| Compound | Case | Functional | Remark | Result |
|---|---|---|---|---|
| isolated slab with 12 metal-atom layers built from bulk P21/c ZrO2 in the (110) orientation | unpassivated | r²SCAN+rVV10 | not checked against measurements | effective coordination number (ECoN) of cation layer 1, counted from the surface (average of the two surfaces) 5.3; effective coordination number (ECoN) of cation layer 2, counted from the surface (average of the two surfaces) 6.5; effective coordination number (ECoN) of cation layer 3, counted from the surface (average of the two surfaces) 6.7; effective coordination number (ECoN) of cation layer 4, counted from the surface (average of the two surfaces) 6.7; effective coordination number (ECoN) of cation layer 5, counted from the surface (average of the two surfaces) 6.7; effective coordination number (ECoN) of cation layer 6, counted from the surface (average of the two surfaces) 6.7 |
| free-standing Hf0.5Zr0.5O2 slab (parent phase: antipolar orthorhombic Pbca, orientation: (100), cation layers: 6) | indices for lattice parameters 10.0, 5.2 and 5.1 Å, cation planes alternately Hf and Zr, ε_biaxial = +1.5%, pristine surfaces | r²SCAN+rVV10 | not checked against measurements | effective coordination number (ECoN) of cation layer 1, counted from the surface (average of the two surfaces) 5.3; effective coordination number (ECoN) of cation layer 2, counted from the surface (average of the two surfaces) 6.8; effective coordination number (ECoN) of cation layer 3, counted from the surface (average of the two surfaces) 6.9 |